DFT results

YbIrSb (space group Pnma), (210) surface; RPBE (remark: on (210), next to Ir and Yb); RPBE activation energy for N2* dissociation 2.36 eV; RPBE activation energy for N2 dissociation from the gas phase 2.02 eV; RPBE transition-state energy for N2 dissociation 2.023 eV
Li4Sr3La5O12 (space group Pm, monoclinic); r2SCAN+rVV10 (remark: with most of the surface rearranged); elongation of the equilibrium crystal shape 1.08; particle flatness (Wulff model) 1.076; area fraction of the dominant facet family in the Wulff shape 22 %; weighted surface energy γ̄ (Wulff shape) 0.95 J/m^2; nanoparticle formation energy (size 5 nm) -2.972 eV atom⁻¹; equilibrium morphology sphericity 0.91